Task: estimate the DFT-PBEsol result for the (10-10) surface of calcium nickel aluminum silicide (Ca3NiAl3Si2) (space group No. 189) (slab thickness = 11.8 Å).
Answer: E_surf 1.17 J/m^2

Task: estimate the r²SCAN+rVV10 result for a neutral missing Ge atom (VGe) (6-fold site) in nickel hafnium germanide (Ni6HfGe4) (space group No. 187) (33-atom host supercell).
Answer: density of electronic states g(E) within roughly 0.4 eV on either side of the Fermi level 0.526 states/eV per atom

Q: What does DFT (r2SCAN) give for HfCrAl4 intermetallic (space group No. 51)?
A: The density of electronic states g(E) within roughly 0.4 eV on either side of the Fermi level is 0.426 states/eV per atom, the spin polarization near E_F is -28.70 % and the largest atomic spin magnetic moment is 1.845 Bohr magnetons.

Task: estimate the DFT (LDA) result for W5MoIr5Cu intermetallic (space group No. 6).
Answer: density of electronic states g(E) within roughly 0.4 eV on either side of the Fermi level 0.602 states/eV per atom

Task: estimate the r²SCAN+rVV10 result for ScTeSe (space group Cmcm).
Answer: density of electronic states g(E) within roughly 0.2 eV on either side of the Fermi level 0.247 states/eV per atom

Q: What does DFT-PBEsol give for the (100) surface of SrScAs (space group P4/nmm) (14.9 Å film)?
A: The density of electronic states g(E) within roughly 0.2 eV on either side of the Fermi level is 0.861 states/eV per atom.

Q: What does DFT (r2SCAN) give for the (311) surface of CaF2 (space group Fm-3m) (9.8 Å film)?
A: The E_surf is 1.08 J/m^2.
In experiments on CaF2 (fluorite, Fm-3m), the surface energy is 0.45 J/m² (controlled cleavage).

Q: What does DFT (r2SCAN) give for a 2D slab of titanium tin platinum selenide (TiSn2Pt2Se10)?
A: The unit-cell parameter a is 3.740 Å, the b is 32.34 Å and the z_max − z_min of the atomic positions is 3.177 Å.

Q: What does r²SCAN+D3(BJ)-ATM give for B-site Sn (SnB) in AlBAs2 (space group No. 115) (1-in-8 replacement)?
A: The computed largest eigenvalue gap in the neighborhood of the Fermi level is 0.756 eV and the computed electronic gap between occupied and empty levels is 0.000 eV.

Q: What does DFT (r2SCAN) give for Te-site Se (SeTe) (next to 2 Bi, 3 K and 1 Sc) in potassium scandium bismuth telluride (K2ScBiTe4) (space group No. 10) (1-in-16 replacement)?
A: The unit-cell parameter a is 7.720 Å, the b is 4.416 Å, the unit-cell parameter c is 8.511 Å, the mean distance between the dopant and its 6 nearest neighbours is 3.190 Å and the relative change in volume per atom is -1.155 %.

Task: estimate the EAM (force field) result for Pt5PdNi6 intermetallic (space group No. 71).
Answer: atomic volume 12.7 Å³ per atom

Q: What does SevenNet-l3i5 (machine-learned potential) give for NiZnAl4 intermetallic (space group No. 141)?
A: The ΔH_f is -0.29 eV atom⁻¹.

Task: estimate the MS1 result for Al-site Cd (CdAl) (site 1 of 2) in Al2Ga3BAs6 (space group No. 1) (1-in-4 replacement) (remark: doubtful: it includes the strain energy of another functional's geometry).
Answer: substitution energy E_sub 1.82 eV

Task: estimate the DFT (r2SCAN) result for the (1 1 0) surface of KCsSiH6 (space group No. 216) (slab thickness = 5.7 Å).
Answer: electron affinity χ 1.48 eV

Task: estimate the DFT-PBEsol result for a neutral missing Rb atom (VRb) in CsCl-type rubidium hydride (32-atom simulation cell, Rb-rich chemical potentials).
Answer: E_f 1.88 eV

Q: What does DFT (LDA) give for the (1 0 1) surface of Sc4HfCu5 intermetallic (space group No. 123) (slab thickness = 9.4 Å)?
A: The density of electronic states g(E) within roughly 0.2 eV on either side of the Fermi level is 1.132 states/eV per atom.

Task: estimate the N12 result for S-site I (IS) (next to 2 Sn and 1 Zr) in Sn3ZrS4Se4 (space group No. 12) (1-in-8 replacement) (remark: doubtful: it includes the strain energy of another functional's geometry).
Answer: substitution energy E_sub 0.04 eV

Task: estimate the PET-MAD-S 1.6 (machine-learned potential) result for Pt2AuGa2 intermetallic (space group No. 127).
Answer: lowest optical phonon frequency at Γ (imaginary shown as negative) 20.98 cm-1

Task: estimate the mTASK result for lanthanum palladium silver germanide (La2Pd3AgGe4) (space group No. 115).
Answer: density of electronic states g(E) within roughly 0.4 eV on either side of the Fermi level 0.400 states/eV per atom

Task: estimate the DFT (r2SCAN) result for Sn-site As (AsSn) (6-fold site) in Au6AgSn8 intermetallic (space group No. 148) (1-in-16 replacement).
Answer: density of electronic states g(E) within roughly 0.4 eV on either side of the Fermi level 0.383 states/eV per atom

Q: What does DFT-PBEsol give for SrBaNaO6I (space group No. 216)?
A: The shear modulus (VRH average) is 44.67 GPa, the modulus of elasticity (Hill average) is 114.6 GPa, the max. Γ phonon freq. (computed cell) is 728.0 cm-1, the Poisson's ratio (Voigt–Reuss–Hill average) is 0.282, the polycrystalline longitudinal sound velocity is 5.162 km/s and the aggregate shear-wave velocity V_S is 2.843 km/s.

Task: estimate the DFT-PBEsol result for the (1 0 1) surface of niobium gallium germanide (Nb4GaGe) (space group No. 124) (slab thickness = 8.0 Å).
Answer: electron work function 4.00 eV

Task: estimate the TASK result for La substituting for Ti in ilmenite NiTiO3 (space group R-3) (1 in 8) (remark: not the ground state).
Answer: total spin magnetic moment of the cell 17 Bohr magnetons and largest atomic spin magnetic moment 1.743 Bohr magnetons

Q: What does DFT (r2SCAN) give for Se-site P (PSe) in PdCu2GeSe4 (space group No. 121) (1-in-16 replacement)?
A: The substitution energy E_sub is 0.38 eV.